{"formula": "gas-phase conversion of SiH2I2 to SiHClI2 via protonolysis by HCl with release of H2", "xc": "transition-state theory with Eckart tunneling on ωB97M-V//ωB97X-D3(BJ)", "remark": "this method missed its lab check on rates", "log10 of the reaction efficiency k/k_coll at 100 °C in the high-pressure limit": -25.7, "log10 of the reaction efficiency k/k_coll at 200 °C in the high-pressure limit": -21.0, "log10 of the reaction efficiency k/k_coll at 300 °C in the high-pressure limit": -18.0, "log10 of the reaction efficiency k/k_coll at 400 °C in the high-pressure limit": -15.8}
{"formula": "bare (100) face of TiN", "case": "reaction [C4H9S]* + MoCl5 → Cl* + [C4H9S]MoCl4 at a full inhibitor layer of butanethiol (bound by BuSH → C4H9S* + ½ H2; 5.6 per nm²), less one molecule per cell,, 1.78 nm² supercell, gas pressure 10 Pa", "xc": "transition-state theory on r²SCAN+rVV10", "remark": "not checked against measurements; from a constrained structure, not a true saddle; the reference layer relaxed to a lower form; the top may be a constrained point on the way into the layer; with estimated vibrations", "base-10 logarithm of the reactive sticking coefficient, 400 °C": -1.7}
{"formula": "gas-phase ligand exchange Ru(C2H5)Cp(CO)2 + AlCl3 → Ru(C2H5)Cl(CO)2 + AlCpCl2", "xc": "transition-state theory with Eckart tunneling on ωB97M-V//ωB97X-D3(BJ)", "remark": "not checked against measurements; in ωB97M-V at 300 °C it's limited by the products' separation, so only an upper bound", "log10 of the reaction efficiency k/k_coll at 100 °C in the high-pressure limit": -20.1, "log10 of the reaction efficiency k/k_coll at 200 °C in the high-pressure limit": -15.5, "log10 of the reaction efficiency k/k_coll at 300 °C in the high-pressure limit": -12.5, "log10 of the reaction efficiency k/k_coll at 400 °C in the high-pressure limit": -10.4}
{"formula": "gas-phase conversion of Ir(CH2CHCH2)(CO)3 to Ir(NH2NH)(CO)3 via protonolysis by N2H4 with release of CH3CHCH2", "xc": "transition-state theory with Eckart tunneling on ωB97M-V//ωB97X-D3(BJ)", "remark": "this method missed its lab check on rates", "log10 of the reaction efficiency k/k_coll at 100 °C in the high-pressure limit": -15.4, "log10 of the reaction efficiency k/k_coll at 200 °C in the high-pressure limit": -13.4, "log10 of the reaction efficiency k/k_coll at 300 °C in the high-pressure limit": -12.1, "log10 of the reaction efficiency k/k_coll at 400 °C in the high-pressure limit": -11.1}
{"formula": "formation of RhH(Me-amd)(NH2)(CO)2 from Rh(Me-amd)(CO)2 and NH3 by gas-phase oxidative addition", "case": "Me-amd: N,N'-dimethylacetamidinate", "xc": "transition-state theory with Eckart tunneling on ωB97M-V//ωB97X-D3(BJ)", "remark": "this method missed its lab check on rates; may be far slower at low pressure", "log10 of the reaction efficiency k/k_coll at 100 °C in the high-pressure limit": -29.1, "log10 of the reaction efficiency k/k_coll at 200 °C in the high-pressure limit": -24.0, "log10 of the reaction efficiency k/k_coll at 300 °C in the high-pressure limit": -20.6, "log10 of the reaction efficiency k/k_coll at 400 °C in the high-pressure limit": -18.1}
{"formula": "a-Ta2O5 slab with 4.7 surface OH per nm²", "case": "reaction O-[C3H9Si]* + Ru(EtCp)2 → O-Ru(EtCp)* + [C3H9Si]EtCp (Ru(EtCp)2 = bis(ethylcyclopentadienyl)ruthenium) at a full inhibitor layer of (dimethylamino)trimethylsilane (bound by SiMe3(NMe2) + H* → SiC3H9* + C2H7N; 3.9 per nm²), 1.27 nm² supercell, gas pressure 10 Pa", "xc": "transition-state theory on ωB97M-V//r²SCAN+rVV10", "remark": "not checked against measurements; from a constrained structure, not a true saddle; one patch of a glass that a learned potential made; the slab has a lower form; with estimated vibrations", "base-10 logarithm of the reactive sticking coefficient, 250 °C": -62.3}
{"formula": "gas-phase reaction CH3C(O)OH + Si(O)(OSiH3)3 → CH2C(O)OH + Si(OH)(OSiH3)3", "case": "second reactant: a molecular model of a non-bridging oxygen, which is an Si-O radical; surface modeled: silica", "xc": "transition-state theory with Eckart tunneling on ωB97M-V//ωB97X-D3(BJ)", "remark": "not checked against measurements; overstated, as the saddle lies below the reactants", "log10 of the reaction efficiency k/k_coll at 100 °C in the high-pressure limit": -6.4, "log10 of the reaction efficiency k/k_coll at 200 °C in the high-pressure limit": -6.6, "log10 of the reaction efficiency k/k_coll at 300 °C in the high-pressure limit": -6.7, "log10 of the reaction efficiency k/k_coll at 400 °C in the high-pressure limit": -6.7}
{"formula": "methylated amorphous SiO2 with 2.8 Si-CH3/nm² and 1.4 OH/nm² (model of SiOCH)", "case": "reaction O-H* + Zr(NMe2)4 → O-Zr(NMe2)3* + HNMe2 (Zr(NMe2)4 = tetrakis(dimethylamido)zirconium), 1.45 nm² supercell, gas pressure 10 Pa", "xc": "transition-state theory on r²SCAN+rVV10", "remark": "this method missed its lab check on sticking probabilities; an upper limit; no saddle was found; one patch of a glass that a learned potential made; the slab may have a lower form", "base-10 logarithm of the reactive sticking coefficient, 250 °C": 0.0}
{"formula": "gas-phase silylation Ni(tmeda)Cl2 + Si2H6 → Ni(tmeda)(SiH3)Cl + SiH3Cl", "case": "tmeda: tetramethylethylenediamine", "xc": "transition-state theory with Eckart tunneling on ωB97M-V//ωB97X-D3(BJ)", "remark": "not checked against measurements; needs a change of spin, so may be far slower", "base-10 logarithm of the high-pressure-limit probability of reaction per collision on the singlet potential energy surface at 100 °C": -20.9, "base-10 logarithm of the high-pressure-limit probability of reaction per collision on the singlet potential energy surface at 200 °C": -17.9, "base-10 logarithm of the high-pressure-limit probability of reaction per collision on the singlet potential energy surface at 300 °C": -15.9, "base-10 logarithm of the high-pressure-limit probability of reaction per collision on the singlet potential energy surface at 400 °C": -14.5}
{"formula": "(0001) surface of wurtzite CoO bearing 5.7 bridging OH groups per square nanometre, representing cobalt native oxide", "case": "reaction OH* + BuPO3H2 → O2P(OH)Bu* + H2O (BuPO3H2 = butylphosphonic acid), 1.40 nm² supercell, gas pressure 10 Pa", "xc": "transition-state theory on rev-vdW-DF2//r²SCAN+rVV10", "remark": "this method missed its lab check on sticking probabilities; an upper limit; no saddle was found; this method nearly closes the oxide's gap; with estimated vibrations", "base-10 logarithm of the reactive sticking coefficient, 250 °C": 0.0}
{"formula": "gas-phase conversion of SiBr4 to SiBr3OCHO via protonolysis by HCOOH with release of HBr", "xc": "transition-state theory with Eckart tunneling on ωB97M-V//ωB97X-D3(BJ)", "remark": "this method missed its lab check on rates; part of the path wasn't followed, so the barrier may be higher", "log10 of the reaction efficiency k/k_coll at 100 °C in the high-pressure limit": -15.9, "log10 of the reaction efficiency k/k_coll at 200 °C in the high-pressure limit": -13.7, "log10 of the reaction efficiency k/k_coll at 300 °C in the high-pressure limit": -12.2, "log10 of the reaction efficiency k/k_coll at 400 °C in the high-pressure limit": -11.2}
{"formula": "gas-phase protolysis MnCp2 + N2H4 → Mn(NH2NH)Cp + CpH", "xc": "transition-state theory with Eckart tunneling on ωB97M-V//ωB97X-D3(BJ)", "remark": "this method missed its lab check on rates; a ground state's spin is unsure", "log10 of the reaction efficiency k/k_coll at 100 °C in the high-pressure limit": -15.2, "log10 of the reaction efficiency k/k_coll at 200 °C in the high-pressure limit": -13.0, "log10 of the reaction efficiency k/k_coll at 300 °C in the high-pressure limit": -11.5, "log10 of the reaction efficiency k/k_coll at 400 °C in the high-pressure limit": -10.4}
{"formula": "gas-phase reaction SiCl3(CH2CH2CH3) + SiF(OSiH3)3 → SiFCl2(CH2CH2CH3) + SiCl(OSiH3)3", "case": "second reactant: a molecular model of a fluoride; surface modeled: silica", "xc": "transition-state theory with Eckart tunneling on ωB97M-V//ωB97X-D3(BJ)", "remark": "not checked against measurements", "log10 of the reaction efficiency k/k_coll at 100 °C in the high-pressure limit": -29.6, "log10 of the reaction efficiency k/k_coll at 200 °C in the high-pressure limit": -24.9, "log10 of the reaction efficiency k/k_coll at 300 °C in the high-pressure limit": -21.8, "log10 of the reaction efficiency k/k_coll at 400 °C in the high-pressure limit": -19.6}
{"formula": "bare Ru(0001)", "case": "reaction HfCp(NMe2)3 → C11H22HfN3* + H* (by C-H scission; HfCp(NMe2)3 = (cyclopentadienyl)tris(dimethylamido)hafnium) at a full inhibitor layer of CF3COOH (bound by CF3COOH → C2O2F3* + ½ H2; 6.3 per nm²), 1.57 nm² cell, gas at 10 Pa", "xc": "transition-state theory on rev-vdW-DF2//r²SCAN+rVV10", "remark": "not checked against measurements; from a constrained structure, not a true saddle; the inhibitors move aside, over an unknown barrier; with estimated vibrations", "base-10 logarithm of the reactive sticking coefficient, 250 °C": -56.8}
{"formula": "clean W(110) surface", "case": "reaction BuSH → SBu* + H* (by S-H scission; BuSH = butanethiol), 1.13 nm² supercell, gas pressure 10 Pa", "xc": "transition-state theory on rev-vdW-DF2//r²SCAN+rVV10", "remark": "this method missed its lab check on sticking probabilities; an upper limit; no saddle was found", "base-10 logarithm of the reactive sticking coefficient, 250 °C": 0.0}
{"formula": "the gas-phase reaction Hf(N(CH3)2)4 + Si(NH2)4 → Hf(NHSi(NH2)3)(N(CH3)2)3 + HN(CH3)2", "case": "second reactant: a molecular model of an amino group; surface modeled: silicon nitride", "xc": "transition-state theory with Eckart tunneling on ωB97M-V//ωB97X-D3(BJ)", "remark": "not checked against measurements; another of the model's groups binds in the highest saddle, which may lie too low; overstated, as the saddle lies below the reactants", "log10 of the reaction efficiency k/k_coll at 100 °C in the high-pressure limit": -3.1, "log10 of the reaction efficiency k/k_coll at 200 °C in the high-pressure limit": -3.9, "log10 of the reaction efficiency k/k_coll at 300 °C in the high-pressure limit": -4.4, "log10 of the reaction efficiency k/k_coll at 400 °C in the high-pressure limit": -4.8}
{"formula": "gas-phase reaction HfCpCl3 + SiF(OSiH3)3 → HfCpCl2F + SiCl(OSiH3)3", "case": "second reactant: a molecular model of a fluoride; surface modeled: silica", "xc": "transition-state theory with Eckart tunneling on ωB97M-V//ωB97X-D3(BJ)", "remark": "not checked against measurements; another of the model's groups binds in the highest saddle, which may lie too low", "log10 of the reaction efficiency k/k_coll at 100 °C in the high-pressure limit": -15.8, "log10 of the reaction efficiency k/k_coll at 200 °C in the high-pressure limit": -14.3, "log10 of the reaction efficiency k/k_coll at 300 °C in the high-pressure limit": -13.3, "log10 of the reaction efficiency k/k_coll at 400 °C in the high-pressure limit": -12.5}
{"formula": "amorphous TiO2 with 4.1 OH per nm²", "case": "reaction O-H* + Ti(NMe2)4 → O-Ti(NMe2)3* + HNMe2 (Ti(NMe2)4 = tetrakis(dimethylamido)titanium), 1.46 nm² cell, gas at 10 Pa", "xc": "transition-state theory on r²SCAN+rVV10", "remark": "this method missed its lab check on sticking probabilities; an upper limit; no saddle was found; one patch of a glass that a learned potential made", "base-10 logarithm of the reactive sticking coefficient, 250 °C": 0.0}
{"formula": "the gas-phase ligand exchange SnCl4 + BH3 → SnHCl3 + BH2Cl", "xc": "transition-state theory with Eckart tunneling on ωB97M-V//ωB97X-D3(BJ)", "remark": "not checked against measurements; overstated, as the saddle lies below the reactants", "log10 of the reaction efficiency k/k_coll at 100 °C in the high-pressure limit": -4.7, "log10 of the reaction efficiency k/k_coll at 200 °C in the high-pressure limit": -4.5, "log10 of the reaction efficiency k/k_coll at 300 °C in the high-pressure limit": -4.3, "log10 of the reaction efficiency k/k_coll at 400 °C in the high-pressure limit": -4.2}
{"formula": "the gas-phase oxygen transfer Ru(dmbd)(CO)2 + N2O → RuO(dmbd)(CO)2 + N2", "case": "dmbd: 2,3-dimethylbutadiene", "xc": "transition-state theory with Eckart tunneling on ωB97M-V//ωB97X-D3(BJ)", "remark": "this method missed its lab check on rates; spin-contaminated; part of the path wasn't followed, so the barrier may be higher", "log10 of the reaction efficiency k/k_coll at 100 °C in the high-pressure limit": -17.6, "log10 of the reaction efficiency k/k_coll at 200 °C in the high-pressure limit": -14.8, "log10 of the reaction efficiency k/k_coll at 300 °C in the high-pressure limit": -13.0, "log10 of the reaction efficiency k/k_coll at 400 °C in the high-pressure limit": -11.7}
{"formula": "the gas-phase abstraction Rh(cod)Cp + OH → Rh(cyclo[CH2CH2CHCHCH2CHCHCH])Cp + H2O", "case": "cod: 1,5-cyclooctadiene", "xc": "transition-state theory with Eckart tunneling on ωB97M-V//ωB97X-D3(BJ)", "remark": "not checked against measurements", "log10 of the reaction efficiency k/k_coll at 100 °C in the high-pressure limit": -4.5, "log10 of the reaction efficiency k/k_coll at 200 °C in the high-pressure limit": -4.4, "log10 of the reaction efficiency k/k_coll at 300 °C in the high-pressure limit": -4.3, "log10 of the reaction efficiency k/k_coll at 400 °C in the high-pressure limit": -4.2}
{"formula": "vapor-phase ligand metathesis of TiCl4 with SiH2Cl2 giving TiHCl3 and SiHCl3", "xc": "transition-state theory with Eckart tunneling on ωB97M-V//ωB97X-D3(BJ)", "remark": "not checked against measurements; part of the path wasn't followed, so the barrier may be higher", "log10 of the reaction efficiency k/k_coll at 100 °C in the high-pressure limit": -21.1, "log10 of the reaction efficiency k/k_coll at 200 °C in the high-pressure limit": -17.8, "log10 of the reaction efficiency k/k_coll at 300 °C in the high-pressure limit": -15.6, "log10 of the reaction efficiency k/k_coll at 400 °C in the high-pressure limit": -14.0}
{"formula": "the gas-phase oxidative addition Ru(CO)3 + CH4 → RuH(CH3)(CO)3", "xc": "transition-state theory with Eckart tunneling on ωB97M-V//ωB97X-D3(BJ)", "remark": "this method missed its lab check on rates; part of the path wasn't followed, so the barrier may be higher; overstated, as the saddle lies below the reactants; may be far slower at low pressure", "log10 of the reaction efficiency k/k_coll at 100 °C in the high-pressure limit": -3.7, "log10 of the reaction efficiency k/k_coll at 200 °C in the high-pressure limit": -3.8, "log10 of the reaction efficiency k/k_coll at 300 °C in the high-pressure limit": -3.8, "log10 of the reaction efficiency k/k_coll at 400 °C in the high-pressure limit": -3.8}
{"formula": "the gas-phase protolysis Ni(CH2CHCH2)Cp + N2H4 → Ni(NH2NH)Cp + CH3CHCH2", "xc": "transition-state theory with Eckart tunneling on ωB97M-V//ωB97X-D3(BJ)", "remark": "this method missed its lab check on rates", "log10 of the reaction efficiency k/k_coll at 100 °C in the high-pressure limit": -15.3, "log10 of the reaction efficiency k/k_coll at 200 °C in the high-pressure limit": -13.3, "log10 of the reaction efficiency k/k_coll at 300 °C in the high-pressure limit": -11.9, "log10 of the reaction efficiency k/k_coll at 400 °C in the high-pressure limit": -10.8}
{"formula": "clean Ir(111) surface", "case": "reaction RuO4 → RuO3* + O*, 1.02 nm² supercell, gas pressure 10 Pa", "xc": "transition-state theory on optB88-vdW//r²SCAN+rVV10", "remark": "r2SCAN+rVV10 missed its lab check on sticking probabilities; a higher saddle may lie on the way; a lower, reacted state exists; an upper limit; no saddle was found", "base-10 logarithm of the reactive sticking coefficient, 250 °C": 0.0}
{"formula": "gas-phase protolysis Co(tmeda)Cl2 + HI → Co(tmeda)ClI + HCl", "case": "tmeda: tetramethylethylenediamine", "xc": "transition-state theory with Eckart tunneling on ωB97M-V//ωB97X-D3(BJ)", "remark": "this method missed its lab check on rates", "log10 of the reaction efficiency k/k_coll at 100 °C in the high-pressure limit": -5.6, "log10 of the reaction efficiency k/k_coll at 200 °C in the high-pressure limit": -5.4, "log10 of the reaction efficiency k/k_coll at 300 °C in the high-pressure limit": -5.2, "log10 of the reaction efficiency k/k_coll at 400 °C in the high-pressure limit": -5.1}
{"formula": "bare Mo(110)", "case": "reaction [C4H9S]* + TaCl5 → Cl* + [C4H9S]TaCl4* at a full inhibitor layer of butanethiol (bound by BuSH → C4H9S* + ½ H2; 5.9 per nm²), less one molecule per cell,, 1.54 nm² cell, gas at 10 Pa", "xc": "transition-state theory on optB88-vdW//r²SCAN+rVV10", "remark": "not checked against measurements; from a constrained structure, not a true saddle; the top may be a constrained point on the way into the layer; with estimated vibrations", "base-10 logarithm of the reactive sticking coefficient, 400 °C": -9.9}
{"formula": "gas-phase reaction Hf(N(CH3)2)3Cp + Si(NH2)4 → Hf(NHSi(NH2)3)(N(CH3)2)2Cp + HN(CH3)2", "case": "second reactant: a molecular model of an amino group; surface modeled: silicon nitride", "xc": "transition-state theory with Eckart tunneling on ωB97M-V//ωB97X-D3(BJ)", "remark": "not checked against measurements; another of the model's groups binds in the highest saddle, which may lie too low; overstated, as the saddle lies below the reactants", "log10 of the reaction efficiency k/k_coll at 100 °C in the high-pressure limit": -8.1, "log10 of the reaction efficiency k/k_coll at 200 °C in the high-pressure limit": -8.0, "log10 of the reaction efficiency k/k_coll at 300 °C in the high-pressure limit": -8.0, "log10 of the reaction efficiency k/k_coll at 400 °C in the high-pressure limit": -7.9}
{"formula": "amorphous WO3, OH coverage 4.1 nm⁻² (native WOx model)", "case": "reaction O-H* + HfCp(NMe2)3 → O-Hf(C5H5)(NMe2)2* + HNMe2 (HfCp(NMe2)3 = (cyclopentadienyl)tris(dimethylamido)hafnium), 1.46 nm² supercell, gas pressure 10 Pa", "xc": "transition-state theory on rev-vdW-DF2//r²SCAN+rVV10", "remark": "this method missed its lab check on sticking probabilities; an upper limit; no saddle was found; one patch of a glass that a learned potential made", "base-10 logarithm of the reactive sticking coefficient, 250 °C": 0.0}
{"formula": "amorphous Si3N4 with 4.3 NH2 and 4.3 NH per nm²", "case": "reaction N-H* + TiBr4 → N-TiBr3* + HBr, 1.16 nm² cell, gas at 10 Pa", "xc": "transition-state theory on ωB97M-V//r²SCAN+rVV10", "remark": "r2SCAN+rVV10 missed its lab check on sticking probabilities; its edge-sharing tetrahedra may be unusually reactive; one patch of a glass that a learned potential made; the saddle may be that of another motion; the slab has a lower form", "base-10 logarithm of the reactive sticking coefficient, 250 °C": -0.5}
{"formula": "Cu2O(100) with a bridging OH density of 5.6 nm⁻², as a model of the native oxide on Cu", "case": "reaction [C4H9O3P]H* + Ru(EtCp)2 → [C4H9O3P]Ru(EtCp)* + EtCpH (Ru(EtCp)2 = bis(ethylcyclopentadienyl)ruthenium) at a full inhibitor layer of butylphosphonic acid (bound by BuPO3H2 + OH* → PC4H10O3* + H2O; 5.6 per nm²), 1.43 nm² supercell, gas pressure 10 Pa", "xc": "transition-state theory on rev-vdW-DF2//r²SCAN+rVV10", "remark": "not checked against measurements; a surface atom is drawn up, over an unknown barrier; from a constrained structure, not a true saddle; with estimated vibrations", "base-10 logarithm of the reactive sticking coefficient, 250 °C": -80.7}
{"formula": "a-HfO2 slab with 6.7 surface OH per nm²", "case": "reaction OH* + CF3COOH → O2CCF3* + H2O, 1.19 nm² supercell, gas pressure 10 Pa", "xc": "transition-state theory on ωB97M-V//r²SCAN+rVV10", "remark": "r2SCAN+rVV10 missed its lab check on sticking probabilities; an upper limit; no saddle was found; one patch of a glass that a learned potential made; with estimated vibrations", "base-10 logarithm of the reactive sticking coefficient, 250 °C": 0.0}